| Crystal | Case | Functional | Remark | Result |
|---|---|---|---|---|
| B-decorated Σ5 (310)[001] symmetric tilt GB in face-centred cubic Ir | interstitial site, solute coverage 1.07 atoms/nm² | PBEsol+SOC + Landauer transport | the same calculation in r2SCAN missed its lab check on pure metals' clean boundaries; may not be converged | specific resistance added to the clean boundary's -0.006 fΩ m²; specific resistance 0.819 fΩ m²; mean electron reflection probability 61.5 %; Landauer conductance per area 0.7510 ×10¹⁵ S/m² |
| Co-decorated Σ11 (113)[1-10] STGB of FCC Rh | solute in place of Rh, solute density per area 8.35 nm⁻² | PBEsol + Landauer transport | the same calculation in r2SCAN missed its lab check on pure metals' clean boundaries; what a magnetic solute adds depends strongly on the functional; may not be converged | specific resistance added to the clean boundary's 0.147 fΩ m²; specific resistance 0.348 fΩ m²; mean electron reflection probability 44.9 %; Landauer conductance per area 1.291 ×10¹⁵ S/m² |
| B at the Σ9 (114)[1-10] symmetric tilt grain boundary in bcc Mo | interstitial, 4.75 solute atoms per nm² | LAK + Landauer transport | the same calculation in r2SCAN missed its lab check on pure metals' clean boundaries | specific resistance added to the clean boundary's 0.179 fΩ m²; specific resistance 1.14 fΩ m²; mean electron reflection probability 57.4 %; Landauer conductance per area 0.5052 ×10¹⁵ S/m² |
| S at the Σ5 (210)[001] symmetric tilt grain boundary in fcc Cu | substituting for Cu, 3.5 solute atoms per nm² | r2SCAN + Landauer transport | this method missed its lab check on pure metals' clean boundaries | specific resistance added to the clean boundary's 0.517 fΩ m²; specific resistance 0.659 fΩ m²; mean electron reflection probability 43.3 %; Landauer conductance per area 0.6570 ×10¹⁵ S/m² |
| interstitially dissolved O at the 53° asymmetric (12 -10 -2 3)/(-4 -6 10 13) grain boundary of hcp Ru | site no. 135 of 161 in order of increasing energy from a machine-learning potential, 0.77 solutes per nm² | r2SCAN + Landauer transport | this method missed its lab check on pure metals' clean boundaries; may depend on the cell's size | specific resistance added to the clean boundary's 0.067 fΩ m²; specific resistance 0.854 fΩ m²; mean electron reflection probability (incident from the (12 -10 -2 3) grain) 54.1 %; mean electron reflection probability (incident from the (-4 -6 10 13) grain) 61.0 %; Landauer conductance per area 0.6735 ×10¹⁵ S/m² |
| Si on the Ni site at the (101) twin boundary in MnP-type NiSi | solute concentration per unit boundary area: 0.99 nm⁻² | PBEsol + Landauer transport | the same calculation in r2SCAN missed its lab check on pure metals' clean boundaries; a lower structure may exist; may not be converged | specific resistance added to the clean boundary's -0.17 fΩ m²; specific resistance 1.44 fΩ m²; mean electron reflection probability 47.7 %; Landauer conductance per area 0.3308 ×10¹⁵ S/m² |
| Σ3 (111) symmetric tilt grain boundary about the [1-10] axis in CsCl-type NiAl, with Si substituting for Al | solute concentration per unit boundary area: 3.52 nm⁻² | PBEsol + Landauer transport | the same calculation in r2SCAN missed its lab check on pure metals' clean boundaries; may not be converged | specific resistance added to the clean boundary's 0.084 fΩ m²; specific resistance 0.764 fΩ m²; mean electron reflection probability 45.3 %; Landauer conductance per area 0.5931 ×10¹⁵ S/m² |
| Si substituted for Ti at the (011) twin boundary in TiSi2 (C54 structure) | solute density 0.88 per nm², axis labels chosen so that a < b < c | PBEsol + Landauer transport | the same calculation in r2SCAN missed its lab check on pure metals' clean boundaries; may not be converged | specific resistance added to the clean boundary's 0.202 fΩ m²; specific resistance 0.985 fΩ m²; mean electron reflection probability 37.6 %; Landauer conductance per area 0.3815 ×10¹⁵ S/m² |
| interstitial C solute at the asymmetric Σ17 grain boundary in fluorite-phase CoSi2 with boundary planes (1 -5 5) and (-7 -1 1) and misorientation angle 61.9° | site no. 14 of 107 in order of increasing energy from a machine-learning potential, 0.99 solutes per nm² | LAK + Landauer transport | the same calculation in r2SCAN missed its lab check on pure metals' clean boundaries; may not be converged | specific resistance added to the clean boundary's -0.2 fΩ m²; specific resistance 2.89 fΩ m²; mean electron reflection probability (incident from the (1 -5 5) grain) 69.7 %; mean electron reflection probability (incident from the (-7 -1 1) grain) 69.3 %; Landauer conductance per area 0.2409 ×10¹⁵ S/m² |
| interstitial C at the (211) twin boundary in θ-CuAl2 | solute concentration per unit boundary area: 1.36 nm⁻² | r2SCAN + Landauer transport | this method missed its lab check on pure metals' clean boundaries; may include another fault beside the boundary; may not be converged | specific resistance added to the clean boundary's 0.109 fΩ m²; specific resistance 1.02 fΩ m²; mean electron reflection probability 49.3 %; Landauer conductance per area 0.4824 ×10¹⁵ S/m² |
| Σ3 (112) symmetric tilt grain boundary about the [1-10] axis in CsCl-type RuAl, with S substituting for Al | solute concentration per unit boundary area: 1.15 nm⁻² | r2SCAN + Landauer transport | this method missed its lab check on pure metals' clean boundaries; may not be converged | specific resistance added to the clean boundary's 0.026 fΩ m²; specific resistance 0.681 fΩ m²; mean electron reflection probability 48.1 %; Landauer conductance per area 0.7061 ×10¹⁵ S/m² |
| Mo substituting for Si at the (112)[1-10] symmetric tilt grain boundary in C11b MoSi2 | 1.22 solute atoms per nm² | r2SCAN + Landauer transport | this method missed its lab check on pure metals' clean boundaries; may not be converged; sensitive to the cell, as the crystal has few channels | specific resistance added to the clean boundary's -4.6 fΩ m²; specific resistance 10.3 fΩ m²; mean electron reflection probability 57.1 %; Landauer conductance per area 0.05563 ×10¹⁵ S/m² |